First-principles data

Mo (molybdenum) in Im3̄m, under (110)[11̄0] shear, all other stress components relaxed by DFT-r2SCAN => length of the most stretched Mo–Mo bond at 15.8% shear strain 3.423 Å, length of the most stretched Mo–Mo bond at 17.5% shear strain 3.455 Å, length of the most stretched Mo–Mo bond at 18.4% shear strain 3.470 Å, length of the most stretched Mo–Mo bond at 19.2% shear strain 3.487 Å, length of the most stretched Mo–Mo bond at 21% shear strain 3.522 Å